First-principles data

compound  symmetry  system  theory  remark  electron affinity [eV]
(010)-oriented ZnSnPSb surface  Cc  12.7 Å thick film  HSE06  -  4.26
(100)-oriented NaMg2InSe4 surface  I-42m  6.2 Å thick film  HSE06  -  3.72
(100)-oriented BaCaTe4 surface  P4/nbm  6.9 Å thick film  N12  -  3.49
Ga5AlN3As3  P31m  (10-10) surface, 10.7 Å film  vdW-DF-cx  -  4.27
K2Pd3Te4  Fmmm  (001) surface, 6.7 Å film  HSE06  -  2.65
BSe  Fmm2  nanosheet, 3 layers thick  v2-sregTM  -  3.11
(100)-oriented Mg2Zn3S5 surface  I-4m2  7.7 Å thick film  HSE06  -  3.12
(100)-oriented PbO2 surface  I4/m  11.2 Å thick film  vdW-DF  -  7.10
(100)-oriented Fr2TaOCl5 surface  I4mm  7.1 Å thick film  SOGGA  -  3.63
(11-20)-oriented BiGaO3 surface  R-3  5.2 Å thick film  HISS  -  2.73
(110)-oriented PbBiO2Cl surface  Cmcm  10.2 Å thick film  HSE06  -  2.61
Zr3S5Te  -  nanosheet  r2SCAN+D3(BJ)  -  5.10
(100)-oriented Pb7Se6Te surface  C2/m  13.6 Å thick film  HSE06  -  3.40
MgCu2Se2  R-3m  (10-11) surface, 10.0 Å film  MS2  -  4.31
CdBr2  R-3m  sheet, 3 layers  r2SCAN+D3(BJ)  -  3.93
CuBiO3  -  (001) film, about 13 Å thick (on the ordered crystal's own axes)  PBEsol  -  4.95
GaB4As5  Imm2  (100) surface, 3.5 Å film  PBEsol  -  4.15
(010)-oriented Sr2ZnNBi surface  P21/m  4.2 Å thick film  r2SCAN+D3(BJ)-ATM  -  1.93
ZrSnSe4  Cmc21  nanosheet, 2 layers thick  HSE12s  -  4.07
(11-20)-oriented RbHoS2 surface  R-3m  6.0 Å thick film  r²SCAN  not the ground state  3.18
(010)-oriented MgVO3 surface  Cmcm  5.1 Å thick film  r²SCAN  -  3.24
(010)-oriented Cd5S3Se2 surface  Cm  4.2 Å thick film  r²SCAN  -  3.71
(010)-oriented Cd4HgS3Se2 surface  R3m  8.4 Å thick film  HSE06  -  4.15
(010)-oriented LaAlO3 surface  C2/c  9.8 Å thick film  PBEsol  -  2.44